Relaxed structures from a DFT study of the aqueous cleavage of the Si-O bond of Si(OSiH3)3-OH (a cluster model of SiO2) by HF with H3O⁺; 3 further explicit waters, its parts already together

They can include metastable forms and fragments. Learned potentials proposed many of the starting structures.

The products' complex (1 F, 20 H, 8 O and 4 Si atoms, charge +1, singlet), relaxed in B3LYP-D4 in a continuum of water:
33
pbc="F F F"
Si 1.133 2.886 1.562
O 1.183 1.295 1.06
Si 0.919 -0.232 1.513
O 1.824 -1.227 0.615
Si 3.363 -1.404 -0.017
O -0.62 -0.638 1.402
Si -2.08 -1.208 1.932
O -0.778 -0.967 -2.248
F 1.381 -0.377 3.044
O -1.784 2.185 -0.601
O 0.076 -2.983 -0.903
O 0.593 1.224 -1.81
O -2.981 -0.123 -1.327
H 1.178 3.721 0.344
H 2.311 3.146 2.418
H -0.115 3.12 2.322
H 3.833 -0.087 -0.503
H 3.254 -2.37 -1.128
H 4.257 -1.917 1.043
H -2.486 -2.328 1.055
H -3.066 -0.109 1.872
H -1.927 -1.682 3.327
H -0.451 -1.772 -1.704
H -2.136 3.02 -0.944
H -2.683 0.783 -1.044
H 1.15 1.281 -1.013
H -0.163 -0.184 -2.08
H -0.64 -3.421 -0.416
H 0.644 -2.579 -0.22
H 1.126 1.58 -2.538
H -0.957 2.027 -1.102
H -1.712 -0.677 -1.891
H -3.646 0.021 -2.018
